## Ca2Au6Zn3 (#167), 197Au Mössbauer spectrum
DFT-r2SCAN results
Au quadrupole splitting: 1.91 mm/s
electric field gradient Vzz at Au: 16.7 ×10²¹ V/m²
asymmetry parameter η of the Au EFG tensor: 0.69

## SrRhIrGa2 (#119), 193Ir Mössbauer spectrum
DFT-r2SCAN results
Ir quadrupole splitting: 3.79 mm/s
electric field gradient Vzz at Ir: 24.5 ×10²¹ V/m²
asymmetry parameter η of the Ir EFG tensor: 0.00